Simulation summary

crystal; space group; theory; cell volume per atom [Å³ per atom]
La3ScO; Pm-3m; r2SCAN+rVV10; 27
Ti2V4O9; P-3c1, no. 165; r2SCAN+U; 10
NiGeP; P21/c, no. 14; r²SCAN; 14
LaGaTe2; P21/m, no. 11; HSE06+D3; 28